DFT results

Crystal; Symmetry; Case; Theory; Result
AlIn3N2SbP; Cm, No. 8; -; PBEsol; energy of formation 0.0 eV per atom
RuMo2; I4/mmm, No. 139; -; MS2; "density of states within about 0.2 eV of the Fermi level 1.151 states/eV per atom; mean Fermi velocity 4.271 10⁵ m/s"
Sn2ZnY; P4/nmm, No. 129; -; HSE06; energy of formation -0.5 eV per atom
VTlK2Se4; I-42m, No. 121; uniaxially strained by +2% along [001], zero transverse strain; r²SCAN; calculated band gap 1.5 eV